| compound | symmetry | case | theory | remark | result |
|---|---|---|---|---|---|
| orthorhombic MoSi$_{2}$ | #62 | - | r²SCAN | - | density of states within about 0.4 eV of the Fermi level 0.098 states/eV per atom |
| (100) Pb3SSeTe surface | C2/m | slab thickness = 6.5 Å | GGA-PBEsol | - | surface energy 0.5 J/m² |
| Ga$_{2}$Pd$_{2}$ScLa | - | thin film exposing the (10$\bar{1}$0) face, roughly 12 Å in thickness, outermost Ga sites occupied by Zn | optPBE-vdW | - | work function 4.3 eV |
| trigonal GaAg$_{2}$Mg$_{6}$ | #164 | neutral vacant Mg site (next to 3 Ag, 1 Ga and 10 Mg), supercell size: 36 atoms, reference: pure elements | AM05 | doubtful: it includes the strain energy of another functional's geometry | formation energy 0.4 eV |